When a free pair of neutral potassium and strontium atoms (lowest electronic state obtained, classical binary collision, repulsive part of the potential only, energy in the centre-of-mass frame) is calculated with scalar-relativistic LDA (remark: not checked against measurements), the momentum-transfer cross section at 100 eV is 4.45 Å², the momentum-transfer cross section at 300 eV is 2.55 Å², the momentum-transfer cross section at 1000 eV is 1.23 Å² and the momentum-transfer cross section at 3000 eV is 0.590 Å². When a free pair of neutral neon and iodine atoms (lowest electronic state obtained, classical binary collision, repulsive part of the potential only, energy in the centre-of-mass frame) is calculated with scalar-relativistic MP2 (remark: not checked against measurements), the momentum-transfer cross section at 100 eV is 3.50 Å², the momentum-transfer cross section at 300 eV is 2.13 Å², the momentum-transfer cross section at 1000 eV is 1.05 Å² and the momentum-transfer cross section at 3000 eV is 0.489 Å². When a free pair of neutral tin and barium atoms (lowest electronic state obtained, classical binary collision, repulsive part of the potential only, energy in the centre-of-mass frame) is calculated with scalar-relativistic CCSD(T) (remark: not checked against measurements), the momentum-transfer cross section at 100 eV is 6.15 Å², the momentum-transfer cross section at 300 eV is 3.82 Å², the momentum-transfer cross section at 1000 eV is 2.14 Å² and the momentum-transfer cross section at 3000 eV is 1.14 Å². We ran scalar-relativistic PBE0 on a free pair of neutral palladium and barium atoms (lowest electronic state obtained, classical binary collision, repulsive part of the potential only, energy in the centre-of-mass frame) (remark: not checked against measurements) and found that its momentum-transfer cross section at 100 eV is 5.21 Å², its momentum-transfer cross section at 300 eV is 3.49 Å², its momentum-transfer cross section at 1000 eV is 2.03 Å² and its momentum-transfer cross section at 3000 eV is 1.10 Å².